Relaxed structures from a DFT study of a free-standing (111) film of 5 cation layers cut from polar orthorhombic (Pca21) Hf0.5Zr0.5O2; polar axis c, Hf and Zr in alternate planes, at -1.5% biaxial strain, bare

They can include metastable forms, forms that only their symmetry keeps from distorting, and reference structures, such as a clean host or a free molecule. Many lattices were held, and may come from another functional. Learned potentials proposed many of the starting structures, and made any amorphous part.

A film (10 Hf, 40 O and 10 Zr atoms), relaxed in r2SCAN+rVV10:
60
Lattice="7.0347 0 0 3.4883 6.2599 0 0 0 27.6" pbc="T T F"
O 5.212 5.655 7.02
O 8.654 5.671 7.024
O 3.466 2.245 7.181
O 6.947 2.238 7.169
Zr 1.683 1.321 7.845
Hf 5.211 1.31 7.869
Zr 3.455 4.502 7.936
Hf 6.972 4.559 7.94
O 5.215 3.603 8.545
O 8.712 3.595 8.525
O 6.963 0.139 8.762
O 3.455 0.155 8.781
O 5.227 1.513 9.95
O 1.679 1.522 9.956
O 3.432 4.305 10.172
O 6.98 4.315 10.176
Hf 6.985 0.318 10.827
Zr 5.208 3.413 10.807
Hf 8.72 3.402 10.811
Zr 3.467 0.308 10.85
O 5.184 5.674 11.442
O 8.729 5.684 11.455
O 3.451 2.21 11.707
O 6.974 2.2 11.696
O 5.211 3.605 12.924
O 8.731 3.595 12.905
O 3.455 0.096 13.178
O 7.003 0.105 13.189
Hf 3.466 2.381 13.79
Zr 6.981 2.37 13.801
Hf 5.199 5.47 13.81
Zr 8.719 5.48 13.799
O 1.722 1.494 14.421
O 5.208 1.486 14.412
O 3.455 4.246 14.676
O 6.969 4.255 14.695
O 5.214 5.64 15.893
O 8.726 5.65 15.904
O 6.972 2.165 16.143
O 3.481 2.177 16.158
Zr 1.711 1.282 16.75
Hf 5.227 1.273 16.772
Zr 3.457 4.437 16.792
Hf 6.98 4.449 16.789
O 5.235 3.545 17.427
O 8.72 3.536 17.425
O 3.498 0.068 17.643
O 6.985 0.077 17.65
O 1.723 1.435 18.819
O 5.248 1.451 18.838
O 3.452 4.246 19.054
O 6.988 4.256 19.074
Hf 7.002 0.28 19.731
Zr 5.213 3.347 19.664
Hf 8.73 3.293 19.66
Zr 3.495 0.271 19.754
O 5.2 5.606 20.418
O 8.754 5.612 20.43
O 3.454 2.195 20.58
O 7.045 2.18 20.575
